DFT results

Formula  Symmetry  Case  Functional  CBM depth below vacuum [eV]
Cd1 N2 Si1  Pna2₁, No. 33  (010) facet, thickness t = 16.7 Å  SCAN+rVV10  3.97
Be1 Na1 P1  P6₃/mmc, No. 194  (11-20) facet, thickness t = 9.2 Å  DFT (LDA)  3.23
Sb1 Se2  C2/m, No. 12  isolated sheet, 4 layers thick  r2SCAN+D4  3.96
InAl2P2As  P63mc  (10-10) surface, 10.4 Å film  HISS  3.67
As3 Ga5 P1 Sb1  Cm, No. 8  (010) facet, thickness t = 8.1 Å  SG4  3.90
S1 Sb2 Te2  R-3m, No. 166  isolated sheet, number of layers: 1  HSE06+D3  4.12
Al1 As4 In4 P1  I-4m2, No. 119  (100) facet, thickness t = 4.2 Å  DFT-PBEsol  3.68
zirconium disulphide  -  isolated sheet  vdW-DF3-opt2  5.49
Br2 Pt1 Se2  C2/m, No. 12  isolated sheet, 3 layers thick  HLE17  7.03
zinc titanium nitride  Pna2₁, No. 33  (010) facet, thickness t = 13.0 Å  DFT-PBEsol  2.67
plumbous oxide  Pnma, No. 62  isolated sheet, number of layers: 1  BEEF-vdW  2.42
Cd2 Se1 Te1  I-42d, No. 122  (110) facet, thickness t = 4.4 Å  DFT-r2SCAN  3.49